* L12 PtNi3 (Pm-3m): PBEsol+DMFT largest long-lived d-shell local moment in the paramagnetic state 0.323 μ_B, instantaneous d-shell moment (maximum over sites) 1.056 μ_B
* FeZn6 (Fm-3m), Co substituting for Fe, 1 in 4: PBEsol+DMFT largest long-lived d-shell local moment in the paramagnetic state 0.491 μ_B, instantaneous d-shell moment (maximum over sites) 1.733 μ_B
* Pt3Pd5 (R-3m), Au dopant on a Pd site (site 3 of 3), 1 in 20: PBEsol+DMFT largest long-lived d-shell local moment in the paramagnetic state 0.106 μ_B, instantaneous d-shell moment (maximum over sites) 0.743 μ_B
* MnN4H8Cl2 (C2/m), neutral Cl vacancy, 45-atom cell: PBEsol+DMFT largest long-lived d-shell local moment in the paramagnetic state 4.864 μ_B, instantaneous d-shell moment (maximum over sites) 4.877 μ_B
* TaCo3 (P63/mmc): PBEsol+DMFT largest long-lived d-shell local moment in the paramagnetic state 0.218 μ_B, instantaneous d-shell moment (maximum over sites) 1.444 μ_B, ratio of the quasiparticle effective mass to the band mass 1.486
* MnGaAl2 (I4/mmm): PBEsol+DMFT largest long-lived d-shell local moment in the paramagnetic state 1.954 μ_B, instantaneous d-shell moment (maximum over sites) 2.575 μ_B
* CoPt3 (R-3m): PBEsol+DMFT largest long-lived d-shell local moment in the paramagnetic state 1.481 μ_B, instantaneous d-shell moment (maximum over sites) 1.870 μ_B, ratio of the quasiparticle effective mass to the band mass 2.494
* Ba2NiB2O6(1 0 0) surface (C2/m), 12.3 Å film: PBEsol+DMFT largest long-lived d-shell local moment in the paramagnetic state 1.893 μ_B, instantaneous d-shell moment (maximum over sites) 1.921 μ_B